Computed values

Within HSE06, Lu2Ga2P2SbAs [P2] is found to have a formation energy per atom of -0.58 eV atom⁻¹.
Al2BaPtZn [I4mm] was studied in r2SCAN-L, where its formation energy per atom equals -0.61 eV atom⁻¹.